Calculated properties

compound & symmetry & functional & remark & formation enthalpy [eV atom⁻¹] \\
\hline
Sn4Zr5 & P63/mcm & optB88-vdW & doubtful: it includes the strain energy of another functional's geometry & -0.55 \\
La4Pd5In & P4/mmm & r2SCAN+SOC & - & -0.71 \\
Al3In4NP6 & R3m & PET-OMat-S (machine-learned potential) & - & -0.29 \\
TiMnIrGe & F-43m & MACE-MPA-0+D3(BJ) (machine-learned potential) & - & -0.54 \\